the Cr2PbRb2O8(01-12) surface in No. 166 (terminated by O over Rb, from the bulk band edges) was studied in HSE06, where its ionization energy equals 6.86 eV.

Within HSE06, the (10-10) surface of Ca3As2 in P-3m1 (ending in half a plane of Ca over CaAs, from the bulk band edges) is found to have an ionization energy of 3.37 eV.

Within r²SCAN+rVV10, the GaInCu2Te4(101) surface in No. 82 (terminated by Cu over Te, from the bulk band edges) is found to have an ionization energy of 4.78 eV.

Within r2SCAN, the dolomite CaMgC2O6(01-12) surface in No. 148 (terminated by C over O, from the bulk band edges) is found to have an ionization energy of 7.88 eV.

Within HSE06, the Ir3LaSi7(0001) surface in No. 167 (terminated by La over 3 Si, from the bulk band edges) is found to have an ionization energy of 3.18 eV.

the ordered Sn0.5Ge0.5Te(0001) surface in No. 166 (terminated by a half-occupied layer of Ge over Te, from the bulk band edges) was studied in HSE06, where its ionization energy equals 4.25 eV.

The (10-11) surface of Ca4RuO6 in R-3c (ending in Ca over O, from the bulk band edges) was studied in HSE06, where its ionization energy equals 3.95 eV.

Within HSE06, the Mn3Ni2O8(100) surface in No. 12 (terminated by Ni over 4 O, from the bulk band edges) is found to have an ionization energy of 6.48 eV.

the ZnO(10-10) surface in No. 186 (terminated by Zn2O2 over Zn3O3, from the bulk band edges) was studied in HSE06, where its ionization energy equals 6.96 eV. Experimentally, ZnO (zincite, P63mc) has an ionisation energy of 7.8 eV (film, nanostructure, nanocrystalline coating, surface not cleaned in vacuum, XPS valence band edge).

Within r2SCAN, the ordered In0.5Al0.5P(100) surface in No. 115 (terminated by AlP over InP, from the bulk band edges) is found to have an ionization energy of 5.69 eV.

Within r2SCAN, the (112) surface of Zr2Pt2GaBi in I-42d (ending in Zr over Zr and Pt, from the bulk band edges) is found to have an ionization energy of 3.52 eV.

Within HSE06, the NbCu3SeS3(11-20) surface in No. 160 (terminated by a half-occupied layer of Cu2S2 over CuNbSeS, from the bulk band edges) is found to have an ionization energy of 5.46 eV.

Within r²SCAN+rVV10, the AlAgTe2(101) surface in No. 122 (terminated by Te over Al, from the bulk band edges) is found to have an ionization energy of 5.43 eV.

the Cs2PSe5(001) surface in No. 2 (terminated by Se over Cs, from the bulk band edges) was studied in r²SCAN+rVV10, where its ionization energy equals 5.05 eV.

Within HSE06, the BiAsS3(001) surface in No. 62 (terminated by S over Bi, from the bulk band edges) is found to have an ionization energy of 5.82 eV.

the Ba3OS2(10-12) surface in No. 164 (terminated by Ba over S, from the bulk band edges) was studied in r²SCAN+rVV10, where its ionization energy equals 4.30 eV.

the Na6(PO4)2·H2O(110) surface in No. 15 (terminated by a half-occupied layer of O over a half-occupied layer of O and H, from the bulk band edges) was studied in HSE06, where its ionization energy equals 7.33 eV.

Within r2SCAN, the (100) surface of Sr2Ta2O7 in Cmcm (ending in Sr2Ta2O7 over Sr2Ta2O7, from the bulk band edges) is found to have an ionization energy of 5.46 eV.

The (21-31) surface of Sc7BCl12 in R3 (ending in Cl over Cl and Cl, from the bulk band edges) was studied in r2SCAN, where its ionization energy equals 3.93 eV.

the In2Ca3P4(110) surface in No. 58 (terminated by P over In, Ca and P, from the bulk band edges) was studied in r2SCAN, where its ionization energy equals 4.55 eV.

the W2AgYO8(110) surface in No. 12 (terminated by O over O and YAgO2, from the bulk band edges) was studied in r2SCAN, where its ionization energy equals 6.60 eV.

Within HSE06, the PtK2Br4(111) surface in No. 123 (terminated by Br over K2PtBr2, from the bulk band edges) is found to have an ionization energy of 6.51 eV.

the Ag4SiO4(111) surface in No. 86 (terminated by O over Ag, from the bulk band edges) was studied in HSE06, where its ionization energy equals 6.47 eV.

Within r2SCAN, the (130) surface of SrLuCuSe3 in Cmcm (ending in Cu over SrSe, from the bulk band edges) is found to have an ionization energy of 4.13 eV.